Computed values

With r2SCAN+U, we obtain for ZnNiFe4O8 (R3m) a root mean square atomic displacement (O, ∥ c, 298 K) of 0.075 Å and an rms displacement of O perpendicular to c at 298 K of 0.073 Å.

With r2SCAN+rVV10, we obtain for orthorhombic Rb$_2$Se$_2$Te (Cmc2$_1$) a square root of the a-axis mean-square displacement of Rb at 298 K of 0.176 Å, an RMS atomic displacement (Rb, b axis, 298 K) of 0.146 Å, a root mean square atomic displacement (Rb, ∥ c, 298 K) of 0.151 Å, a square root of the a-axis mean-square displacement of Te at 298 K of 0.144 Å, an RMS atomic displacement (Te, b axis, 298 K) of 0.127 Å and a root mean square atomic displacement (Te, ∥ c, 298 K) of 0.134 Å.

Calculations on hexagonal AsInOSr (P6$_3$mc) with r2SCAN yield a root mean square atomic displacement (Sr, ∥ c, 298 K) of 0.115 Å, an rms displacement of Sr perpendicular to c at 298 K of 0.096 Å, a root mean square atomic displacement (In, ∥ c, 298 K) of 0.097 Å, an rms displacement of In perpendicular to c at 298 K of 0.101 Å, a root mean square atomic displacement (As, ∥ c, 298 K) of 0.109 Å and an rms displacement of As perpendicular to c at 298 K of 0.096 Å.

Calculations on CoTi(PO4)2 (P-1) with r2SCAN+U yield a square root of the a-axis mean-square displacement of Co at 298 K of 0.086 Å, an RMS atomic displacement (Co, b axis, 298 K) of 0.093 Å, a root mean square atomic displacement (Co, ∥ c, 298 K) of 0.089 Å, a square root of the a-axis mean-square displacement of Ti at 298 K of 0.071 Å, an RMS atomic displacement (Ti, b axis, 298 K) of 0.066 Å and a root mean square atomic displacement (Ti, ∥ c, 298 K) of 0.077 Å.